Calculations on Y-doped polar orthorhombic HfO2 (Pca2₁) with Y on 6.25% of cation sites and charge-compensating vacancies on 1.56% of O sites ((001) epitaxial film, +1% biaxial strain, alloy modeled by one Hf30Y2O63 SQS) with r2SCAN+rVV10 (remark: not checked against measurements) yield a lattice constant a of 5.297 Å, a lattice constant b of 5.085 Å and a lattice constant c of 5.042 Å.
With r2SCAN, we obtain for Mg-substituted wurtzite ZnO (16.7% cation-site substitution) ((0001) epitaxial film, 0% biaxial strain, alloy modeled by one Zn40Mg8O48 SQS) (remark: not checked against measurements) a lattice constant a of 3.241 Å and a lattice constant c of 5.195 Å.